Computed values

When Ag4LiNa3Cl8 (#166) is calculated with DFT-r2SCAN, the Bader partial charge averaged over Na sites is 0.88 e, the Bader partial charge averaged over Li sites is 0.93 e, the Bader partial charge averaged over Ag sites is 0.62 e and the Bader partial charge averaged over Cl sites is -0.75 e.
We ran DFT-r2SCAN on ScIr4Ga3 (P4/mmm) and found that its density of electronic states at ε_F is 0.22 per eV per atom.
We ran r²SCAN+U+rVV10 on Cr2O5 (#2) and found that its CBM effective mass is 6.20 m_0.
When BaCa2Ag4 (Immm) is calculated with DFT-r2SCAN, the L* value is 84, the color coordinate a* is -1, the CIELAB b* is 2 and the chroma C* is 2.
We ran DFT-r2SCAN on W4V9 (#166) and found that its Bader partial charge averaged over V sites is 0.32 e and its Bader partial charge averaged over W sites is -0.72 e.
We ran DFT-HSE06 on PuCaLi2O6 (#148) and found that its computed band gap is 2.44 eV.
We ran DFT-r2SCAN on Sc3AsS (#62) and found that its S 3p electron count per atom (filled states) is 4.7 and its mean energy of the filled sulfur 3p states measured from the Fermi level is -5.54 eV.
When In6Pd6La (#71) is calculated with DFT-r2SCAN, the avg. Bader vol. (La) is 22.2 Å³, the avg. Bader vol. (Pd) is 18.9 Å³ and the avg. Bader vol. (In) is 19.4 Å³.
We ran DFT-r2SCAN on Hf2V3W (R-3m) and found that its unscreened Drude plasma energy is 3.51 eV, its minimum Drude plasma frequency over polarization directions is 3.39 eV, its lowest plasmon energy ħω_pl is 19.61 eV, its solar energy absorption of an opaque layer is 38 %, its daylight transmittance of a 10 nm film is 12 % and its energy width ΔE of the hyperbolic window is 0.00 eV.
We ran DFT-r2SCAN on GaIn4Ag2 (#12) and found that its interband contribution to ε_2 at 0.5 eV is 112, its interband contribution to ε_2 at 0.75 eV is 88, its interband contribution to ε_2 at 1 eV is 76, its interband contribution to ε_2 at 1.25 eV is 63, its interband contribution to ε_2 at 1.5 eV is 39 and its interband contribution to ε_2 at 2 eV is 20.
When Zr6RuAs2 (P-62m) is calculated with DFT-r2SCAN, the bulk modulus B_0 is 130 GPa.
When Co3SrCs2F12 (#12) is calculated with r²SCAN+U, the electron effective mass for density of states calculations is 20 m_0, the effective density of states at the conduction band edge at 300 K is 2.3e+21 per cm³, the separation between the lowest conduction band and the next one of the same spin is 0.05 eV, the energy offset to the CBM of the other spin channel is 0.03 eV, the m_dh* is 16 m_0 and the effective density of states for holes at T = 300 K is 1.5e+21 per cm³.
We ran r²SCAN+rVV10 shifted to the HSE06 gap on Rb3TbEr2S6 (C2/m) and found that its refractive index in the long-wavelength limit is 2.15, its ε_∞ is 4.62, its real part of the complex refractive index at 589 nm is 2.24, its zero-frequency electronic birefringence Δn(0) is 0.083, its double refraction for 589 nm light is 0.105 and its V-number is 16.
When Na3O2H (#46) is calculated with DFT-r2SCAN, the avg. Bader vol. (Na) is 9.5 Å³, the avg. Bader vol. (O) is 24.6 Å³ and the avg. Bader vol. (H) is 5.3 Å³.
When MgBiS2Br (#12) is calculated with r²SCAN shifted to the HSE06 gap, the refractive index in the long-wavelength limit is 2.58, the ε_∞ is 6.66, the real part of the complex refractive index at 589 nm is 2.78, the zero-frequency electronic birefringence Δn(0) is 0.220, the double refraction for 589 nm light is 0.299 and the V-number is 10.
We ran DFT-HSE06 on Cd2ZnSnF8 (Cmmm) and found that its computed smallest direct gap is 4.07 eV, its computed E_g (with SOC) is 3.83 eV and its computed smallest direct gap including spin–orbit coupling (SOC) is 4.06 eV.
When NbHfCAs (#164) is calculated with DFT-r2SCAN, the volume is 15.0 A^3/atom.
When K6AtCl5 (#12) is calculated with r²SCAN+rVV10, the CBM effective mass is 0.41 m_0.
We ran DFT-r2SCAN on YIrP (P63/mmc) and found that its real part of the dielectric constant at a wavelength of 633 nm is -2.5 and its imaginary dielectric function ε_2(633 nm) is 9.4.
When GaNiCe (#62) is calculated with DFT-r2SCAN, the electric field gradient (EFG) V_zz at nickel nuclei is 2.55 ×10²¹ V/m², the Ni quadrupolar asymmetry parameter η_Q is 0.58, the absolute value of eQV_zz/h at the nickel nucleus is 10.0 MHz, the max. NQR freq. (Ni) is 5.27 MHz, the electric field gradient (EFG) V_zz at gallium nuclei is -2.18 ×10²¹ V/m² and the Ga quadrupolar asymmetry parameter η_Q is 0.47.
We ran DFT-r2SCAN on ScCaAs (#139) and found that its maximum ρλ over the transport axes is 121 ×10⁻¹⁶ Ω m² and its transport spin polarisation is 37 %.
When La2Pt9Al (Cmmm) is calculated with DFT-r2SCAN, the electric field gradient (EFG) V_zz at lanthanum nuclei is 15.2 ×10²¹ V/m², the La quadrupolar asymmetry parameter η_Q is 0.11, the absolute value of eQV_zz/h at the lanthanum nucleus is 75.7 MHz, the max. NQR freq. (La) is 16.2 MHz, the electric field gradient (EFG) V_zz at aluminum nuclei is 3.43 ×10²¹ V/m² and the Al quadrupolar asymmetry parameter η_Q is 0.36.
We ran r²SCAN+U on CrIn2F8 (#12) (remark: elastically unstable) and found that its elastic constant C46 is -6.5 GPa.
When TiBa2Ge2O8 (#100) is calculated with DFT-r2SCAN, the CBM effective mass is 4.00 m_0.
When Sr2Ru2Ge2C (C2/m) is calculated with DFT-r2SCAN, the density of electronic states at ε_F is 0.31 per eV per atom.
When Mg4KAs3 (#166) is calculated with r²SCAN+rVV10, the K 3p electron count per atom (filled states) is 6.0, the band center ε_3p − E_VBM of occupied K states is -13.72 eV, the As 4s electron count per atom (filled states) is 1.8, the band center ε_4s − E_VBM of occupied As states is -9.99 eV, the As 4p electron count per atom (filled states) is 5.0 and the band center ε_4p − E_VBM of occupied As states is -1.83 eV.
When HfTaN (P3m1) is calculated with DFT-r2SCAN, the real part of the dielectric constant at a wavelength of 633 nm is 2.3 and the imaginary dielectric function ε_2(633 nm) is 20.
We ran DFT-r2SCAN on ZnRh3Cr2 (#47) and found that its electric field gradient (EFG) V_zz at chromium nuclei is -1.12 ×10²¹ V/m², its Cr quadrupolar asymmetry parameter η_Q is 0.04, its absolute value of eQV_zz/h at the chromium nucleus is 4.07 MHz, its max. NQR freq. (Cr) is 2.04 MHz, its electric field gradient (EFG) V_zz at zinc nuclei is -1.09 ×10²¹ V/m² and its Zn quadrupolar asymmetry parameter η_Q is 0.81.
When Na6Ge2Se7 (#15) is calculated with r²SCAN+rVV10, the electron effective mass at 5° from the normal to the ab plane is 0.44 m_0 and the effective electron mass m*_e (⊥ to that direction) is 0.38 m_0.
We ran r²SCAN+U on IrPuRbO6 (#12) and found that its Bader partial charge averaged over Rb sites is 0.92 e, its Bader partial charge averaged over Pu sites is 2.63 e, its Bader partial charge averaged over Ir sites is 2.28 e and its Bader partial charge averaged over O sites is -0.97 e.
When KICl2 (#14) is calculated with DFT-HSE06, the computed band gap is 3.46 eV.
When PdRh9Cr2 (#123) is calculated with DFT-r2SCAN, the maximum ρλ over the transport axes is 8.74 ×10⁻¹⁶ Ω m² and the transport spin polarisation is 28 %.